Computed values

1. 4H-carborundum, H_i–As_Si pair, on the hexagonal site of Si, net spin 0 μB at charge +2 and 1 μB at charge +1, in a metastable form at charge +1: r²SCAN (remark: a lower electronic state was found; one charge is never the lowest (negative U); the pair isn't bound at some charges; from an extrapolated curve; such values missed their lab check) relaxation energy (charge +1, from the geometry of charge +2) 1.27 eV
2. β-ZrF4(100), ligand transfer F* + Al(CH3)2(OCH3) → OCH3* + AlF(CH3)2, which hands OCH3 to a top Zr atom (originally bonded to 6 F), 1.54 nm² cell: RPBE//r2SCAN+rVV10 (remark: not checked against measurements) adsorption energy before reaction (negative if bound) -1.05 eV, reaction energy (from the separated reactants to the separated products) -0.50 eV, reaction energy (from the separated reactants to the adsorbed products, before desorption) -0.82 eV, desorption energy of the gaseous product 0.32 eV
3. α-quartz germanium(IV) oxide (P3121), F_O–F_O pair, charge +1, spin 1/2, about C1 symmetry, nucleus: O with 2 Ge at 1.74 to 1.76 Å, 3.07 Å from the atom with the most spin: r2SCAN on HSE06 geometries (remark: this charge is never the stable one) quadrupole coupling eQVzz/h of ¹⁷O -7.17 MHz, net spin on the atom (in its Voronoi cell) 0.028 electrons
4. antipolar orthorhombic (Pbca) HfO2 with S on 1.56% of the anion sites, stress-free, Hf32O63S cell: r²SCAN (remark: not checked against measurements) shortest edge of the pseudocubic cell 5.025 Å, middle edge of the pseudocubic cell 5.072 Å, longest edge of the pseudocubic cell 5.248 Å
5. Co(iPr-dad)2 adsorbed on Si-terminated CoSi2(111) precovered with 16.1 Si per nm², 1.49 nm² cell, iPr-dad: 1,4-diisopropyl-1,4-diazabutadiene: RPBE//rev-vdW-DF2 (remark: the same calculation in rev-vdW-DF2 missed its lab check on clean surfaces; it binds differently on the clean surface) change in adsorption energy from the clean surface (positive if weaker) 0.00 eV
6. HfZrO4 (Pc), Si on Hf's site next to Ta on Hf's site, an ordered alloy, in its lowest form at each charge: HSE06 (remark: it may have changed its form; not checked against measurements) change in formation energy at -2% biaxial strain in the (001) plane (charge +1, Fermi level at the valence band top) -174 meV
7. Hf precursor TDMAH adsorbed on a bare (10-10)-oriented Ru substrate, coverage 1.09 per nm², intact: r2SCAN+rVV10 (remark: this method missed its lab check) adsorption energy (negative if bound) -4.80 eV
8. otherwise clean Si0.5Ge0.5(001)-2×1, strained to the lattice of Si (−2.0%), reaction OH* → O* + H* (decomposition of an adsorbed fragment; the group's H moves to a surface Si atom that is two bonds from its site, and its O atom bonds to a surface Ge atom that is bonded to its site) at the two atoms of one dimer (Si-OH and Si-H), 2.36 nm² cell: rev-vdW-DF2//r2SCAN+rVV10 (remark: not checked against measurements; one random arrangement of the alloy) reaction energy 0.26 eV, reaction energy (to the product, at the best site found) -0.67 eV
9. Si dangling bond with two Si and one O back bonds near the Si(001)/HfSiO4 interface, 0.7 Å into the Si from interface 1, the upper (001) face of Si against HfSiO4, total charge +1, reaction: Si-H + H on an anion → bare Si + H2: r2SCAN + transition-state theory with a kT/h prefactor (remark: one path at one site in one model; the reactants have a lower arrangement; the same calculation in HSE06 missed its lab check) log10 of the zero-point-corrected forward rate per second (at 125 °C) 7.3, log10 of the zero-point-corrected forward rate per second (at 400 °C) 9.9
10. β-Si3N4(0001) covered with NH2 (6.0 nm⁻²) and NH (6.0 nm⁻²), one impact of a neutral 50 eV Ar atom, incident along the normal, aimed at a point 0.1 Å from the highest Si atom, on a line that passes 0.52 Å from H 0.9 Å above the top and 0.98 Å from N at the top, slab at 0 K, at the moment of the greatest force on the projectile: r²SCAN (remark: not checked against measurements; one trajectory, not a mean) potential energy (relative to the slab at rest and the projectile far away) 23.57 eV
11. hydroxylated β-Ga2O3(010) surface with 5.8 terminal and 5.8 bridging OH groups per nm², surface Ga atom (bonded to 5 O, and to O of the adsorbate; 1.7 Å below the adsorbate-free surface's top heavy atom) beside the adsorbed product of the step O-H* + AlMe2(OiPr) → O-AlMe(OiPr)* + CH4, coverage 0.73 per nm²: r2SCAN ΔSCF on r2SCAN+rVV10 geometries (remark: its lab check passed, but had no case like this; its calibration, in a metal, may not carry over; the product may have lower forms) core-level Ga 2p3/2 binding energy (from the vacuum level of the adsorbate-free surface, calibrated to one measured line) 1122.53 eV
12. amorphous In-Ga-Zn oxide (In:Ga:Zn = 1:3:6), Zn atom (bonded to 4 O; 3.30 Å from the defect) at interstitial H (charge +1; as a hydroxyl; nearest metals Zn at 2.2 Å, Zn at 2.4 Å, Ga at 2.4 Å, In at 2.7 Å and Zn at 2.8 Å): r²SCAN (remark: not checked against measurements; a learned potential made the glass; without the cell's charged background, about 0.2 eV higher per unit of positive charge; with the core hole its sign may differ) initial-state Zn 1s binding-energy shift (relative to its element's mean in the defect-free film) 0.40 eV, initial-state Zn 1s binding-energy shift (relative to the same atom without the defect) 0.02 eV
13. substitutional point defect Fe_N in an unsupported h-BN monolayer: rev-vdW-DF2 (remark: such values missed their lab check) transition level above valence band (+1/0) 0.60 eV, transition level relative to the vacuum level (+1/0) -5.37 eV, transition level above valence band (0/-1) 3.86 eV, transition level relative to the vacuum level (0/-1) -2.11 eV
14. Ag at the coincidence interface of Ru(0001) with Ti-terminated TiN(111), one solute atom per 1.01 nm², matched at 16:13 surface cells, rotated by 13.9°, TiN strained by 0.3% and 0.3%: r²SCAN (remark: this method missed its lab check; an idealized interface, with no sites tried inside the TiN; the conductor would break within itself first) Rice-Wang change in the work of separation per solute atom (negative if embrittling) (solute on the TiN fracture surface) -1.43 eV, change in the work of separation per area (solute on the TiN fracture surface) -0.23 J/m²
15. Mo3Al (Pm-3n), Co on Mo's site: PBEsol on r2SCAN geometries magnetic moment of Co 0 μB
16. bare (100) facet of NiO, reaction NiCl2(py)2* + 2 H* (on O) → Ni vacancy holding 2 H + NiCl2(py)2(g) (py = pyridine) at a top Ni atom (originally bonded to 5 O), 1.38 nm² cell: r2SCAN+rVV10 (remark: not checked against measurements; a structure isn't fully relaxed; another spin state is close in energy) desorption energy of the etch product 2.70 eV
17. H_i in amorphous InGaZnO4 with a low mass density of 5.53 g/cm³, mean over sites: r2SCAN + transition-state theory (remark: a learned potential made the glass; not checked against measurements) log10 of the lowest-barrier hop's rate per second (charge +1, the proton moves to another O, at 100 °C) 4.6, log10 of the lowest-barrier hop's rate per second (charge +1, the proton moves to another O, at 250 °C) 6.9
18. amorphous Ga-Zn oxide (Ga:Zn = 1:1), O atom (neighbours Ga at 1.84 Å (which has 4 O), Ga at 1.87 Å (4 O), Zn at 1.95 Å (4 O)), defect-free, quenched sample 2, 1 eV broadening, energy scale calibrated to ZnO's measured peak: r2SCAN with half a core hole (remark: such values missed their lab check; a learned potential made the glass) onset of the O K-edge absorption (where the cross-section reaches 0.25 Mb) 532.98 eV, centroid of the O K-edge absorption (over 528 to 548 eV) 539.06 eV, peak energy of the O K-edge absorption (1st of 3 peaks) 534.9 eV, peak energy of the O K-edge absorption (2nd of 3 peaks) 536.6 eV, peak energy of the O K-edge absorption (3rd of 3 peaks) 538.1 eV
19. ZrO2 (polar orthorhombic Pca2₁) doped with La on 6.25% of the cation sublattice and charge-balanced by vacancies on 1.56% of O sites, (001) film at +1% biaxial strain, one quasi-random Zr30La2O63 cell, uniform polarization reversal through the tetragonal structure: HSE06 on r2SCAN+rVV10 geometries (remark: the tetragonal structure is distorted) calculated band gap (at the transition state) 5.0 eV
20. reaction Si2H6* → 2 SiH3* on Si-terminated C54-TiSi2(111) precovered with 3.9 (Cp) per nm², 1.82 nm² cell: optB88-vdW//rev-vdW-DF2 (remark: the same calculation in rev-vdW-DF2 missed its lab check on clean surfaces' barriers; the layer has a lower arrangement that the search missed) activation barrier from the adsorbed reactant 1.48 eV, energy of the transition state relative to the gas-phase reactant 1.02 eV
21. the reaction WCl6* + BH2* → WCl5* + BH2Cl* on W(110): harmonic transition-state theory on rev-vdW-DF2 (remark: this method missed its lab check on barriers; only an estimate, as no saddle converged; further bonds break past the saddle) log10 of the forward rate constant in s⁻¹ (200 °C, per site at unit coverages) 12.0, log10 of the forward rate constant in s⁻¹ (300 °C, per site at unit coverages) 12.1, log10 of the forward rate constant in s⁻¹ (400 °C, per site at unit coverages) 12.2, log10 of the backward rate constant in s⁻¹ (300 °C, per site at unit coverages) -13.7
22. gas-phase dissociative ionization e⁻ + Nb(O)HEt2 → NbHEt2⁺ + O + 2 e⁻: PBE0-D3(BJ)//ωB97X-D3(BJ) (remark: not checked against measurements) thermochemical threshold energy at 0 K 13.73 eV
23. hydroxylated α-Al2O3(0001) (15.3 bridging OH/nm²), ordered monolayer of the aminosilane C15H35NOSi (O-H* + R-SiMe2(NMe2) → O-SiMe2R* + HNMe2, R = 11-hydroxyundecyl), 3.41 molecules per nm², 2 per cell: BEEF-vdW on rev-vdW-DF2 geometries (remark: this kind of calculation missed its lab check; such changes were mostly too negative) change in work function on coating (the step in the vacuum level, with no band bending) 0.13 eV
24. hafnon (hafnium(IV) silicate), Si_Hf–Si_Hf pair, in its lowest form at each charge: HSE06 (remark: not checked against measurements) relaxation volume (charge -2, Fermi level at the valence band top) 11.9 Å³, relaxation volume (charge -2, Fermi level at the conduction band bottom) 4.0 Å³, slope of the formation energy with tensile biaxial strain in the (001) plane (charge -2, Fermi level at the valence band top) -152 meV/%, slope of the formation energy with tensile strain under uniaxial stress along [100] (charge -2, Fermi level at the valence band top, minimum over orientations) -76 meV/%, slope of the formation energy with tensile strain under uniaxial stress along [100] (charge -2, Fermi level at the valence band top, maximum over orientations) -68 meV/%
25. Ta at the coincidence interface of Ir(111) with bcc Ta(110), one solute atom per 0.77 nm², matched at 6:5 surface cells, rotated by 19.5°, Ta strained by 0.8% and -1.3%: RPBE (remark: not checked against measurements; an idealized interface, with no sites tried inside the Ta) segregation energy from a substitutional site in bulk Ir (negative if bound) (most stable site) 0.08 eV
26. RuAl film grown by thermal ALD from sequential RuCl4 and Al(CH3)3 exposures, in that order, on Al/Ru-terminated RuAl(110), doses: 10 Pa for 2 s then 100 Pa for 10 s, with 5 s purges: a mean-field microkinetic model on r2SCAN+rVV10//rev-vdW-DF2 (worse than guessing on published processes) (remark: this model missed its lab check; growth from the precursor alone may be false; the precursor may be bound too weakly, as this method favours another spin; saturation is unsure, as dense layers rebuild the surface; the slab's lower magnetic state isn't used; no growth of RuAl, with solid C favoured; that may be false, as this functional puts deposition too far uphill) net Al growth per cycle (100 °C) 0.00 atoms/nm², net Ru growth per cycle (100 °C) 0.027 atoms/nm², net Al growth per cycle (300 °C) 0.00 atoms/nm², net Ru growth per cycle (300 °C) 0.00 atoms/nm²
27. Ag in place of one Si atom 2.1 Å below the Sc-terminated ScSi(010) surface, axes c < a < b: RPBE on rescaled rev-vdW-DF2 geometries (remark: the same calculation in rev-vdW-DF2 missed its lab check on pure metals) substitution energy (Ag taken from solid Ag, Si returned to solid Si) 1.53 eV, segregation energy (from the like site 5.4 Å deep, negative if this site is favored) -0.17 eV
28. non-crystalline In-Zn oxide of metal composition In:Zn = 1:2, Zn atom (bonded to 4 O; 3.38 Å from the defect) at an O vacancy (charge 0; the missing O was bonded to 2 In and 2 Zn; nearest metals Zn at 1.7 Å, In at 2.1 Å, In at 2.1 Å, Zn at 2.7 Å and Zn at 3.3 Å): r²SCAN (remark: not checked against measurements; a learned potential made the glass; it may ionize in a larger cell; with the core hole its sign may differ) initial-state Zn 1s binding-energy shift (relative to its element's mean in the defect-free film) 0.06 eV, initial-state Zn 1s binding-energy shift (relative to the same atom without the defect) -0.02 eV
29. nitrogen substituting for oxygen in amorphous indium gallium zinc oxide (In:Ga:Zn = 5:1:3), at an O site originally bonded to Zn at 1.91 Å, Zn at 1.99 Å, In at 2.25 Å: r²SCAN (remark: a learned potential made the glass; not checked against measurements, and a related check on crystals missed; one site in one model) transition level above valence band (+1/-1) 0.64 eV
30. 0.25 ML O(fcc)/Ir(111)-(2×2), Ti atom (in I3Ti; bonded to 3 I, and to O and 2 Ir of the surface) of reacted TiI4 (split into I3Ti (on Ir and O) and I (on Ir)), coverage 0.98 per nm²: RPBE ΔSCF on r2SCAN+rVV10 geometries (remark: not checked against measurements; other products may be lower; less sure for a transition metal in a compound) core-level Ti 2p3/2 binding-energy shift (relative to Ti bonded to 4 I in gaseous titanium tetraiodide, after adding the adsorbate-free surface's work function) -2.30 eV
31. α-cristobalite SiO2(101) surface with a coverage of 4.9 Cl/nm², etch step (*O)3SiCl + HF(g) + HF(g) → (*O)2SiClF + *OH + HF(g) (HF breaking the Si-O back bond, with a second HF as the proton's relay), 1.63 nm² cell: HSE06-D3(BJ)//r2SCAN+rVV10 with a ωB97M-V cluster correction (remark: r2SCAN+rVV10 missed its lab check on barriers; a better way to the gas may need less) overall barrier (largest rise from any state to a later one, desorption included) 1.14 eV
32. substitutional Ti on Sc sites at the Al3Sc(111)/TaN(0001) interface (WC-type TaN, N-terminated), one solute atom per 0.87 nm², matched at 1:4 surface cells, rotated by 0°, TaN strained by -1.6% and -1.6%: RPBE (remark: not checked against measurements; an idealized interface, with no sites tried inside the TaN) segregation energy from a substitutional site in bulk Al3Sc (negative if bound) (most stable site) 0.02 eV